{"compound": "cesium silver palladium selenide CsAgPdSe2", "space_group": "Imm2", "system": "fixed CsKPdSe2 cell", "method": "DFT (PBEsol)", "D(E) averaged from about 0.2 eV below to about 0.2 eV above E_F [states/eV per atom]": 0.043}
{"compound": "cobalt germanide CoGe2", "space_group": "C2/m", "system": "biaxial ε_∥ = +1%, (001) plane", "method": "DFT (r2SCAN)", "D(E) averaged from about 0.2 eV below to about 0.2 eV above E_F [states/eV per atom]": 0.477, "energy difference ΔE with respect to the unstrained lattice [meV/atom]": 2.142, "mean in-plane normal stress in the tension-positive convention [GPa]": 2.297}
{"compound": "calcium platinum silicide CaPtSi3", "space_group": "Cmmm", "method": "DFT (PBEsol)", "D(E) averaged from about 0.2 eV below to about 0.2 eV above E_F [states/eV per atom]": 0.327}
{"compound": "TaCoPd6", "space_group": "P-6m2", "method": "DFT (r2SCAN)", "remark": "doubtful: the run may have ended in a false, metastable or unconverged electronic or spin state", "D(E) averaged from about 0.2 eV below to about 0.2 eV above E_F [states/eV per atom]": 0.556, "spin polarization near the Fermi level [%]": -46.59}